{"compound": "CaReF6", "space_group": "R-3", "system": "-2.4% uniaxial deformation along [0001]", "method": "DFT-PBEsol", "largest single-site spin moment (m_max) [μ_B]": 2.348, "median photon energy of the optical transitions [eV]": 10.73}